| Crystal | Space group | Theory | Result |
|---|---|---|---|
| LaScCu3 | Cmcm | r2SCAN meta-GGA | stiffness matrix element C11 79.5 GPa; stiffness matrix element C12 59.8 GPa; stiffness matrix element C13 61.8 GPa; stiffness matrix element C22 111 GPa; stiffness matrix element C23 88.5 GPa; stiffness matrix element C33 107 GPa |
| C20H10CoN12 | P-1, no. 2 | r2SCAN+rVV10 | stiffness matrix element C44 15.0 GPa; stiffness matrix element C55 5.1 GPa; stiffness matrix element C66 5.3 GPa; stiffness matrix element C14 -6.2 GPa; stiffness matrix element C15 -2.0 GPa; stiffness matrix element C16 1.4 GPa |